When a 2D form of cadmium diiodide (CdI2) (in-plane strain: +2.25%, biaxial) is calculated with SCAN, the ionization energy is 6.8 eV.

We ran DFT (r2SCAN) on BaSrZr2O6 [P4/mmm] and found that its calculated Eg (direct) is 4.041 eV.

When Pt2 S2 Se1 Te1 [#12] (uniaxially strained by -0.5% along [010]) is calculated with r2SCAN+D3(BJ) (remark: doubtful: the gap is so narrow that the bands may be crossed or inverted), the calculated Eg is 0.1 eV.

We ran rigid-ion Morse (force field) on Ba2 Ca1 O12 Sr1 Ti4 [#139] (+1% (110) biaxial strain) and found that its energy relative to the unstrained structure is 1.648 meV atom⁻¹ and its avg. in-plane stress (+ = tension) is 2.159 GPa.

We ran PW91 on Ca2 Nb1 O6 Ti1 [#123] (remark: doubtful: it includes the strain energy of another functional's geometry) and found that its formation energy is -3.0 eV atom⁻¹.

When Al1 Ga1 In2 O6 [#146] (applied [1-100]–[0001] shear of +0.75%) is calculated with MACE-MPA-0 (machine-learned potential), the energy relative to the unstrained structure is 0.141 meV atom⁻¹ and the shear stress is 0.545 GPa.

When Mo1 O6 W1 [#4] is calculated with DFT (LDA) (remark: doubtful), the hole conductivity effective mass (directional harmonic mean) is 1.690 m_e.

When Mg1 O6 Sn2 Te1 [#225] (in the MgPb2TeO6 lattice) is calculated with DFT (r2SCAN), the average distance from each atom to its closest neighbor is 2.117 Å and the average nearest-neighbor distance at the 12-coordinate Sn site is 2.824 Å.

When Co2 Ir1 [#164] (uniaxially strained by +2.4% along [0001]) is calculated with DFT (r2SCAN) (remark: not the ground state), the net spin moment is 1.4 μB/atom.

We ran LAK on BiAlO3 [Pmm2] (remark: doubtful) and found that its density of states within about 0.2 eV of the Fermi energy is 0.058 states/eV per atom.

When Co8 Ho1 Ni1 Si2 [#141] is calculated with DFT-PBE, the lattice parameter a is 9.633 Å and the lattice constant c is 6.261 Å.

We ran MS2 on Al8 Cr1 Mo1 [#12] and found that its calculated Eg is 0.0 eV.

We ran DFT-PBEsol on WAg [Cmmm] and found that its cell volume per atom is 16 Å^3/atom.

We ran hybrid DFT (HSE06) on Al1 B1 N2 [#38] and found that its calculated Eg is 3.5 eV.

When Hg1 Lu1 V1 [#42] (-3% (010) biaxial strain) is calculated with DFT (r2SCAN), the net spin moment is 0.0 μB/atom.

When Mo1 Se1 Te1 [#187] (+1% (0001) biaxial strain) is calculated with DFT (r2SCAN), the calculated Eg (direct) is 0.562 eV.